AgNi3Fe2O4(BO3)2 [P21/c], (101) surface by r2SCAN+U -> valence band maximum below the vacuum level 6.15 eV
orthorhombic manganese orthosilicate (Mn₂SiO₄) [Fddd, No. 70], (111) facet by r2SCAN meta-GGA -> valence band maximum below the vacuum level 3.79 eV